Simulation summary

Within r2SCAN+U, Ca2CoFeO6 (R-3) is found to have a mean atomic volume of 10.6 Å^3/atom.
Within r²SCAN, AgAs3Li4Mn2 (Pmm2) is found to have a mean atomic volume of 17.1 Å^3/atom.